Relaxed structures from a DFT study of HBr adsorbed on Si/Ti-terminated C54-TiSi2(131) (axes a < b < c)

They can include metastable forms and reference structures, such as a clean host or a free molecule. Learned potentials proposed many of the starting structures, and made any amorphous part.

A slab (BrHSi48Ti24), relaxed in rev-vdW-DF2 with the first 36 atoms held:
74
Lattice="11.2998 0 0 -0.3276 9.7828 0 0 0 22.5" pbc="T T F"
Ti 2.534 0.134 6.02
Si -0.004 1.211 6
Si 8.731 2.317 6.04
Ti 6.192 3.394 6.02
Si 3.653 4.472 6
Si 1.088 5.578 6.04
Ti 9.849 6.656 6.02
Si 7.311 7.733 6
Si 4.746 8.839 6.04
Si 6.667 0.95 6.576
Si 4.102 2.056 6.615
Ti 1.564 3.134 6.596
Si 10.325 4.211 6.576
Si 7.76 5.318 6.615
Ti 5.221 6.395 6.596
Si 2.682 7.472 6.576
Si 0.118 8.578 6.615
Ti 8.878 9.656 6.596
Si 4.083 0.168 8.302
Si 1.518 1.274 8.342
Ti 10.279 2.351 8.322
Si 7.74 3.428 8.302
Si 5.175 4.535 8.342
Ti 2.636 5.612 8.322
Si 0.098 6.689 8.302
Si 8.832 7.796 8.342
Ti 6.294 8.873 8.322
Si 8.189 1.013 8.918
Ti 5.651 2.09 8.898
Si 3.112 3.168 8.878
Si 0.547 4.274 8.918
Ti 9.308 5.351 8.898
Si 6.769 6.428 8.878
Si 4.204 7.535 8.918
Ti 1.666 8.612 8.898
Si 10.427 9.69 8.878
Si 0.514 2.392 10.625
Si 4.173 5.651 10.623
Si 7.831 8.913 10.627
Si 5.603 0.258 10.683
Ti 3.046 1.331 10.678
Si 9.26 3.521 10.682
Ti 6.701 4.59 10.685
Si 1.618 6.782 10.68
Ti 10.36 7.851 10.682
Ti 9.73 1.043 11.208
Si 7.23 2.147 11.18
Ti 2.089 4.306 11.207
Si 10.888 5.409 11.182
Ti 5.748 7.561 11.201
Si 3.245 8.672 11.191
Si 0.952 0.005 11.296
Si 4.607 3.261 11.282
Si 8.268 6.523 11.278
Ti 7.132 0.283 12.893
Si 4.681 1.278 12.902
Ti 10.79 3.546 12.892
Si 8.339 4.548 12.911
Ti 3.148 6.798 12.889
Si 0.698 7.804 12.894
Si 1.969 2.471 12.96
Si 5.628 5.734 12.968
Si 9.296 8.994 12.975
Ti 6.21 3.262 13.44
Ti 9.872 6.526 13.445
Ti 2.549 0.003 13.487
Si 11.257 1.06 13.495
Si 8.743 2.113 13.518
Si 3.623 4.303 13.492
Si 1.107 5.366 13.525
Si 7.279 7.571 13.482
Si 4.779 8.61 13.517
Br 2.432 0.223 16.194
H 3.336 9.295 16.489
